When the tetragonal Al1 As2 In2 Sb1(100) surface (space group I-4m2, #119) (8.6 Å thick layer) is calculated with DFT-PBEsol, the surface energy is 0.54 J/m².
We ran vdW-DF3-opt1 on the hexagonal Au2 Cu1(10-10) surface (space group P-62m, #189) (6.5 Å thick layer) (remark: doubtful: it includes the strain energy of another functional's geometry) and found that its surface energy is 1.32 J/m².
When the hexagonal F1 Se1 Y1(10-10) surface (space group P6_3/mmc, #194) (10.5 Å thick layer) is calculated with PET-MAD-S 1.6+D3(BJ) (machine-learned potential), the surface energy is 1.15 J/m².
We ran SCAN+rVV10 on the (100) surface of IrB (space group Pnma) (11.5 Å film) (remark: doubtful: it includes the strain energy of another functional's geometry) and found that its surface energy is 1.45 J/m².
When the tetragonal Mg3 Zr4(101) surface (space group I4/mmm, #139) (9.1 Å thick layer) is calculated with HSEsol (remark: doubtful: it includes the strain energy of another functional's geometry), the surface energy is 1.66 J/m².
We ran DFT-PBEsol on the trigonal F6 Hg2 Nb1(10-10) surface (space group P-31m, #162) (13.0 Å thick layer) and found that its surface energy is 0.16 J/m².
We ran DFT-PBEsol on the (100) surface of Sr2MgZnBi4 (space group I-4m2) (6.8 Å film) and found that its surface energy is 0.68 J/m².
When the (100) surface of RbBi2Br7 (space group P-1) (14.7 Å film) is calculated with DFT (r2SCAN) (remark: doubtful: it includes the strain energy of another functional's geometry), the surface energy is 0.18 J/m².
We ran DFT-PBEsol on the monoclinic Au3 Sn4(100) surface (space group C2/m, #12) (3.8 Å thick layer) and found that its surface energy is 0.82 J/m².
When the (11-20) surface of Zr4C2SbS (space group P-6m2) (5.1 Å film) is calculated with PET-OMat-S (machine-learned potential), the surface energy is 1.83 J/m².
We ran DFT (r2SCAN) on the monoclinic Ca3 Ni2 Sn4(010) surface (space group C2/m, #12) (9.1 Å thick layer) and found that its surface energy is 0.88 J/m².
We ran DFT (LDA) on the tetragonal Mg1 Pt2 Sr1 Zn1(100) surface (space group I-4m2, #119) (8.3 Å thick layer) (remark: doubtful: it includes the strain energy of another functional's geometry) and found that its surface energy is 1.38 J/m².